r2SCAN meta-GGA gives KGaSi₃O₈ feldspar (space group P1̄) an atomic volume of 14.3 Å^3/atom. r2SCAN+rVV10 predicts that ordered Sr₁.₅Ca₀.₅Sb (space group Immm) has a bulk modulus B_0 of 32 GPa.